compound & method & result \\
\hline
hexagonal LaGa$_{2}$ (0001)/cubic YMg (110) interface, fit 2 & r2SCAN+rVV10 & work of separation 2.51 J/m²; shortest distance across 2.80 Å; contact potential 0.529 eV \\
cubic NaCl (100)/orthorhombic Bi$_{2}$MoO$_{6}$ (110) interface & r2SCAN+rVV10 & work of separation 0.419 J/m²; shortest distance across 2.25 Å; interface dipole -0.130 eV \\
Ru (0001)–δ-MoN-type MoN (0001) interface & r2SCAN+rVV10 & work of separation 3.97 J/m²; work of adhesion (at most twice the metal's surface energy) 3.97 J/m²; contact angle 77.1 degrees; spacing 1.27 Å \\
trigonal MgBr$_{2}$ (0001)/trigonal Ag$_{2}$BaS$_{2}$ (0001) interface & r2SCAN+rVV10 & work of separation 0.311 J/m²; shortest distance across 3.14 Å; interface dipole -0.478 eV \\